{"formula": "CuSbTe2 (copper antimony ditelluride)", "sg": "Cmmm", "xc": "PET-MAD-S 1.6 (machine-learned potential)", "K_0 [GPa]": 59}
{"formula": "copper germanide (CuGe4)", "sg": "P3121", "xc": "DFT (PBEsol)", "K_0 [GPa]": 78}
{"formula": "titanium iron telluride (Ti3FeTe6)", "sg": "R-3", "xc": "r2SCAN meta-GGA", "K_0 [GPa]": 57}
{"formula": "AlGa3TeSeS2", "sg": "P1", "case": "P1 order with 50% unlike pairs", "xc": "MACE-MPA-0+D3(BJ) (machine-learned potential)", "K_0 [GPa]": 30}
{"formula": "lanthanum bismuth copper oxide (LaBiCu2O4)", "sg": "P-3m1", "case": "lattice fixed to that of LaYCu2O4", "xc": "r2SCAN meta-GGA", "K_0 [GPa]": 137}
{"formula": "ordered Sn0.1Ge0.3Si0.6", "sg": "I-4m2", "xc": "PET-OMAD-S (machine-learned potential)", "K_0 [GPa]": 74}
{"formula": "zirconium palladium oxide (ZrPd2O6)", "sg": "P-31m", "xc": "vdW-DF", "K_0 [GPa]": 176}
{"formula": "WSn3S4Se4", "sg": "R3m", "xc": "SevenNet-l3i5 (machine-learned potential)", "K_0 [GPa]": 30}
{"formula": "silver mercury gallium sulfide (AgHg2GaS4)", "sg": "I-42m", "xc": "DFT-LDA", "K_0 [GPa]": 74}
{"formula": "MnCdNi2", "sg": "I4/mmm", "xc": "DFT (PBEsol)", "K_0 [GPa]": 155}
{"formula": "Sc2ZnAl intermetallic", "sg": "P4/mmm", "xc": "HSE06 hybrid DFT", "K_0 [GPa]": 81}
{"formula": "Ag5GaAs", "sg": "P4/mmm", "xc": "PET-OMat-S (machine-learned potential)", "K_0 [GPa]": 71}
{"formula": "CuAlS2", "sg": "P42/m", "xc": "HSE06 hybrid DFT", "remark": "doubtful: the cell may not be fully relaxed", "K_0 [GPa]": 2, "experimental value": "CuAlS2 (chalcopyrite, I-42d): bulk modulus 94 GPa"}
{"formula": "PuRu2 intermetallic", "sg": "P63/mmc", "xc": "MACE-MPA-0 (machine-learned potential)", "K_0 [GPa]": 164}
{"formula": "ordered Cs0.5K0.5CaSb", "sg": "P4mm", "xc": "PET-OMat-S (machine-learned potential)", "K_0 [GPa]": 18}
{"formula": "Cs2TiWN4", "sg": "I-4", "xc": "MACE-MPA-0 (machine-learned potential)", "K_0 [GPa]": 64}
{"formula": "HfN (hafnium(III) nitride)", "sg": "P63/mmc", "case": "relaxed from P63/mmc", "xc": "MACE-MPA-0 (machine-learned potential)", "K_0 [GPa]": 271, "experimental value": "HfN (rock salt, Fm-3m): bulk modulus 306 GPa"}
{"formula": "9R-zinc monosulfide", "sg": "R3m", "xc": "Stillinger-Weber (force field)", "K_0 [GPa]": 79, "experimental value": "ZnS (phase not stated): bulk modulus 76.3 GPa"}
{"formula": "Ca3TeO6", "sg": "R-3", "xc": "r2SCAN meta-GGA", "K_0 [GPa]": 117}
{"formula": "Pd8Li", "sg": "I4/mmm", "xc": "MACE-MPA-0 (machine-learned potential)", "K_0 [GPa]": 120}
{"formula": "Tl4O5Te", "sg": "I4/m", "xc": "SevenNet-l3i5 (machine-learned potential)", "K_0 [GPa]": 16}
{"formula": "LuSbO4", "sg": "P2/c", "xc": "SevenNet-l3i5 (machine-learned potential)", "K_0 [GPa]": 135}
{"formula": "Ba4RhAg3", "sg": "R-3m", "xc": "HSE06 hybrid DFT", "K_0 [GPa]": 25}
{"formula": "LiSc4Co2 intermetallic", "sg": "R-3m", "case": "lattice fixed to that of LiSc4Ir2", "xc": "DFT (PBEsol)", "K_0 [GPa]": 61}
{"formula": "nickel zinc arsenide (Ni9ZnAs2)", "sg": "P4/mmm", "xc": "DFT (PBEsol)", "K_0 [GPa]": 209}
{"formula": "Ca2LiGa3Al4 intermetallic", "sg": "P-4m2", "xc": "DFT (PBEsol)", "K_0 [GPa]": 57}
{"formula": "magnesium aluminum sulfide (Mg3Al2S6)", "sg": "R3", "xc": "PET-OMAD-S (machine-learned potential)", "K_0 [GPa]": 38}
{"formula": "SrLaNaSTe2", "sg": "Cmcm", "xc": "PET-OMAD-S (machine-learned potential)", "K_0 [GPa]": 36}
{"formula": "YNiGeSi", "sg": "Cmcm", "xc": "PET-OMat-S (machine-learned potential)", "K_0 [GPa]": 108}
{"formula": "Mg2Hf2Zr intermetallic", "sg": "I4/mmm", "xc": "PET-OMat-S (machine-learned potential)", "K_0 [GPa]": 66}
{"formula": "scandium carbide (ScC2)", "sg": "C2/c", "xc": "r2SCAN meta-GGA", "K_0 [GPa]": 108}
{"formula": "NbIr2Co", "sg": "P4/mmm", "xc": "HSE06 hybrid DFT", "K_0 [GPa]": 319}